Computed values

compound & symmetry & system & method & E_surf [J m-2] \\
\hline
CsMnBiCl₆ (112̄0) & P312 & 13.7 Å film & DFT-PBEsol & 0.16 \\
Co4PdNi & P-6m2 & (11-20) surface, 5.1 Å film & EAM (force field) & 2.03 \\
ScPtAg & P4/nmm & (001) surface, 8.7 Å film & PET-MAD-S 1.6 (machine-learned potential) & 1.41 \\
Co₄Ni (100) & C2/m & 3.5 Å film & MEAM (force field) & 1.91 \\